Computed values

| Crystal | Space group | Case | Theory | Computed bandgap [eV] | observed |
|---|---|---|---|---|---|
| SrO | P4/nmm | - | HSE06 | 4.9 | SrO (Fm-3m): band gap = 5.77 eV |
| SnCuO2 | - | freestanding sheet, uniaxial ΔL/L0 = +1.2% along the in-plane direction orthogonal to a shortest lattice vector | PBE+D3(BJ) | 0.0 | - |
| TaIr3O8 | Cmmm | - | PBEsol | 0.0 | - |
| Al8Te4Se3S | P3m1 | - | r2SCAN | 1.3 | - |
| SrSn2Si2 | P-3m1 | keeping the SrAl2Si2 lattice | optB86b-vdW | 0.0 | - |
| InAlPAs | Pmm2 | - | PW91 | 0.9 | - |
| CdZnSn2O6 | R3 | - | HSE06@PBE | 2.9 | - |
| BC2N | P222_1 | uniaxially strained by +1% along [001] | HSE06@PBE | 3.5 | unstrained BC2N (phase not stated): band gap = 2.0 eV |